Simulation summary

| Crystal | Symmetry | System | Method | Remark | Result |
|---|---|---|---|---|---|
| AlN(10-10), with one F on each top Al and one H on each top N | - | surface F atom (bonded to Al; level with the surface's top heavy atom; one of 6 alike) | r2SCAN ΔSCF on r2SCAN+rVV10 geometries | its lab check passed, but had no case like this | F 1s CEBE (vs. vacuum, calibrated to one measured line) 691.27 eV |
| InGaZnO4 | No. 10 | Ga_Zn, Ga and Zn ordered in rows, charge +1, atom: Ga with 5 O at 1.87 to 2.25 Å, part of the defect | PBEsol ΔSCF on r2SCAN geometries | such values missed their lab check, which had only other elements | Ga 2p core-electron binding energy shift (ΔCEBE) relative to the pristine lattice 0.60 eV |
| SiHCH3 adspecies on the Si termination of C54 TiSi2(111) | - | - | optB88-vdW//rev-vdW-DF2 | the same calculation in rev-vdW-DF2 missed its lab check | E_form (ref. CH4(g), SiH4(g), H2(g)) -0.11 eV |
| bare W(110) | - | reaction MoF6 → MoF5* + F* at a full inhibitor layer of pyridine (bound by pyridine → C5H4N* + ½ H2; 4.7 per nm²), less one molecule per cell,, 1.48 nm² cell, gas at 10 Pa | transition-state theory on rev-vdW-DF2//r2SCAN+rVV10 | not checked against measurements; from a constrained structure, not a true saddle; the adsorbed precursor is ionized, so this holds only at about one per cell; the inhibitors move aside, over an unknown barrier; the rate leaves out the wait in a deeper state, so may be far too fast; the top may be a constrained point on the way into the layer; with estimated vibrations | log10 of the net turnover frequency in s⁻¹ at 250 °C, neglecting competing reactions 4.2; log10 of the net turnover frequency in s⁻¹ at 400 °C, neglecting competing reactions 4.1; log10 of the net turnover frequency in s⁻¹ at 550 °C, neglecting competing reactions 4.0 |
| the gas-phase dissociation TaCl(NMe2)⁺ → Ta(NMe2) + Cl⁺ | - | - | ωB97M-V//ωB97X-D3(BJ) | not checked against measurements; a ground state's spin is unsure | dissociation energy D_0 11.32 eV |
| Ga2O3 (amorphous) | - | O atom (bonded to 3 Ga; 2.90 Å from the defect) at an O vacancy holding one H (charge -1; as H on metal; the missing O was bonded to 3 Ga; nearest metals Ga at 1.7 Å, Ga at 1.9 Å, Ga at 2.2 Å, Ga at 2.7 Å and Ga at 3.2 Å) | r2SCAN | such values missed their lab check; a learned potential made the glass; metals trap two of the electrons, and in HSE06 such forms are almost never as stable as charge +1 | C_Q (e²qQ/h) of ¹⁷O 6.45 MHz; electric field gradient asymmetry parameter 0.36 |
| alpha-quartz SiO2 | No. 154 | (Mg_Si + V_O) complex, charge +1, spin 1/2, about C1 symmetry, nucleus: O with 1 Si at 1.57 Å and 1 Mg at 1.80 Å, 2.82 Å from the atom with the most spin | DD-PBE0 on HSE06 geometries | HSE06, which gave the structure, may spread the hole too far | isotropic ¹⁷O HFCC -8.92 MHz; ¹⁷O anisotropic HFCC A_aniso (A∥ = A_iso + 2A_aniso) -3.45 MHz; ¹⁷O nuclear quadrupole coupling e²Qq/h -2.65 MHz; atomic spin population (Voronoi partitioning) 0.018 electrons |
| L12 Al3Sc | No. 221 | Ru_Sc | r2SCAN | not checked against measurements | lowest principal value of the force dipole tensor (positive when it dilates the crystal) -5.3 eV; intermediate eigenvalue of the elastic dipole tensor (positive for lattice expansion) -5.3 eV; elastic dipole tensor, max. principal value (> 0 for expansion) -1.9 eV |